Computed values

C (space group Fd-3m), S on C's site, charge +1, spin 1/2, about C3v symmetry, nucleus: S with 4 C at 1.69 to 1.82 Å, part of the defect and with the most spin by PBEsol on HSE06 geometries => quadrupole coupling constant (QCC) eQV_zz/h for sulfur-33 17.0 MHz, net spin within the atom's Voronoi cell 0.335 electrons
monoclinic HfO2 (space group P21/c), complex of an In-for-Hf substitution and a S-for-O substitution, charge 0, spin 1/2, on the O site with 3 Hf at a mean 2.08 Å, about C1 symmetry, nucleus: S with 1 In at 2.36 Å, 2 O at 2.36 to 2.62 Å and 3 Hf at 2.46 to 2.84 Å, part of the defect and with the most spin by PBEsol on HSE06 geometries (remark: this charge is never the stable one) => quadrupole coupling constant (QCC) eQV_zz/h for sulfur-33 -26.5 MHz, net spin within the atom's Voronoi cell 0.437 electrons
alpha-quartz SiO2, complex of a Mg-for-Si substitution and a S-for-O substitution, charge -1, spin 1/2, about C1 symmetry, nucleus: S with 1 Si at 2.08 Å and 1 Mg at 2.53 Å, part of the defect and with the most spin by DD-PBE0 on HSE06 geometries (remark: the sign means little, as η is near 1) => quadrupole coupling constant (QCC) eQV_zz/h for sulfur-33 -40.1 MHz
AlN, complex of a S-for-N substitution and a missing Al atom, charge -1, spin 1/2, about C1 symmetry, nucleus: S with 3 Al at 2.21 to 2.24 Å, part of the defect, 3.0 Å from the atom with the most spin by PBEsol on HSE06 geometries => quadrupole coupling constant (QCC) eQV_zz/h for sulfur-33 4.66 MHz, net spin within the atom's Voronoi cell 0.046 electrons